DFT results

formula & system & method & result \\
\hline
second intermediate in the aqueous oxidation of the Si-As bond of Si(OH)3-AsH2 (a cluster model of arsenic-doped silicon) by peracetic acid & 3 further explicit waters, etchant at 1 mol/L, multistep oxidation; at this point: adduct after the oxidant has split & B3LYP-D4/C-PCM & r(Si–As_leaving) 2.538 Å \\
first transition state in the aqueous cleavage of the Si-As bond of SiH2(OH)-AsH2 (a cluster model of arsenic-doped silicon) by HF2⁻ & 3 further explicit waters, etchant at 1 mol/L, associative path; at this point: Si-F forms & B3LYP-D4/C-PCM & r(Si–As_leaving) 2.390 Å; imaginary frequency (absolute value) 49 cm^-1; length of the forming Si–F bond 2.214 Å; bond angle between the attacking and departing groups 82 degrees \\
aqueous species SiH2(OH)–AsH2 & reactant, before attack at the bond written as a dash & B3LYP-D4/C-PCM & r(Si–As_leaving) 2.373 Å \\